[DFT-r2SCAN] Ca2AuZn4Ge3 (space group P-4m2): average partial charge on calcium by Bader partitioning = 1.42 e, average partial charge on gold by Bader partitioning = -0.96 e, average partial charge on zinc by Bader partitioning = 0.11 e, average partial charge on germanium by Bader partitioning = -0.78 e
[DFT-r2SCAN] MgPd6Sb (space group P4/mmm): average partial charge on magnesium by Bader partitioning = 1.61 e, average partial charge on palladium by Bader partitioning = -0.39 e, average partial charge on antimony by Bader partitioning = 0.72 e
[DFT-r2SCAN] rhombohedral ordered Ba0.5Ca0.5SeO4 (space group R-3, No. 148): average partial charge on barium by Bader partitioning = 1.70 e, average partial charge on calcium by Bader partitioning = 1.68 e, average partial charge on selenium by Bader partitioning = 2.95 e, average partial charge on oxygen by Bader partitioning = -1.16 e
[DFT-r2SCAN] CaAu10Bi (space group Pmmm): average partial charge on calcium by Bader partitioning = 1.55 e, average partial charge on gold by Bader partitioning = -0.22 e, average partial charge on bismuth by Bader partitioning = 0.63 e
[DFT-r2SCAN] tetragonal niobium gallium germanide (Nb5GaGe2) (space group I4/mcm, No. 140): average partial charge on niobium by Bader partitioning = 0.68 e, average partial charge on gallium by Bader partitioning = -1.07 e, average partial charge on germanium by Bader partitioning = -1.17 e
[r²SCAN+U] BaCu2(PO4)2 (space group P-1): average partial charge on barium by Bader partitioning = 1.71 e, average partial charge on copper by Bader partitioning = 1.29 e, average partial charge on phosphorus by Bader partitioning = 3.85 e, average partial charge on oxygen by Bader partitioning = -1.50 e
[DFT-r2SCAN] trigonal ordered LaPd2In0.5Ga0.5 (space group P-3m1, No. 164): average partial charge on lanthanum by Bader partitioning = 1.55 e, average partial charge on palladium by Bader partitioning = -0.88 e, average partial charge on indium by Bader partitioning = 0.28 e, average partial charge on gallium by Bader partitioning = 0.12 e
[r²SCAN+U] monoclinic magnesium vanadium oxide (Mg5VO6) (space group C2/m, No. 12): average partial charge on magnesium by Bader partitioning = 1.75 e, average partial charge on vanadium by Bader partitioning = 1.44 e, average partial charge on oxygen by Bader partitioning = -1.69 e